Within r2SCAN+rVV10, D019 WCo3 (P63/mmc) is found to have a D(E) averaged from about 0.2 eV below to about 0.2 eV above E_F of 0.587 states/eV per atom, a spin polarisation of the electronic states near the Fermi level of 18.80 % and a highest spin moment of any atom of 0.738 Bohr magnetons.

Sc3Sb2Se (Immm) (uniaxial [100] strain of -3.6%) was studied in PBEsol, where its D(E) averaged from about 0.2 eV below to about 0.2 eV above E_F equals 0.366 states/eV per atom, its strain energy equals 8.366 meV atom⁻¹ and its σ (uniaxial, tension positive) equals -3.321 GPa.